Computed values

According to PET-OMat-S (machine-learned potential), BaEuHf2O6 (P4/mmm) has a softest optical mode frequency at q = 0 (negative if unstable) of -65.76 cm^-1.

According to PBEsol, ordered NaGa0.5Al0.5O2 (C2/m) has a softest optical mode frequency at q = 0 (negative if unstable) of 176.1 cm^-1, a mean electronic dielectric constant ε∞ of 3.268 and a static refractive index n(0) averaged over directions of 1.808.

At the MACE-MPA-0 (machine-learned potential) level, B4Al2Sb2PN3 (Pm) shows a softest optical mode frequency at q = 0 (negative if unstable) of 49.67 cm^-1.

At the SevenNet-l3i5 (machine-learned potential) level, AgCuMn2As2 (P-4m2) shows a softest optical mode frequency at q = 0 (negative if unstable) of -46.03 cm^-1.

At the r2SCAN level, InAlPSb (R3m) (+1% biaxial strain in the (0001) plane) shows a softest optical mode frequency at q = 0 (negative if unstable) of 55.28 cm^-1.

According to MACE-MPA-0 (machine-learned potential), ordered Ba0.5Sr0.5ZrO3 (Fm-3m) has a softest optical mode frequency at q = 0 (negative if unstable) of -139.8 cm^-1.

At the PET-MAD-S 1.6 (machine-learned potential) level, Al3P2As (P3m1) (+2.25% biaxial strain in (10-10), no Poisson relaxation) shows a softest optical mode frequency at q = 0 (negative if unstable) of 82.33 cm^-1.

At the PBEsol level, MoPt2-type VNi2 shows a softest optical mode frequency at q = 0 (negative if unstable) of 191.0 cm^-1.

According to EAM (force field), TiMoCoAl (Pmmm) ((010) in-plane biaxial strain of -1.5%) (remark: doubtful: it relaxed to a cell whose proportions differ from the given one's by over 8%) has a softest optical mode frequency at q = 0 (negative if unstable) of 44.21 cm^-1.

At the SevenNet-l3i5 (machine-learned potential) level, MoSn2 (P6_222) ((0001) in-plane biaxial strain of -0.8%) (remark: doubtful: it relaxed to a cell whose proportions differ from the given one's by over 8%) shows a softest optical mode frequency at q = 0 (negative if unstable) of -84.87 cm^-1.

At the MACE-MPA-0 (machine-learned potential) level, ScLuTa2O8 (P2) shows a softest optical mode frequency at q = 0 (negative if unstable) of 94.54 cm^-1.

According to SevenNet-l3i5 (machine-learned potential), ordered Sn0.5Si2Ge1.5C (Cm) has a softest optical mode frequency at q = 0 (negative if unstable) of 70.45 cm^-1.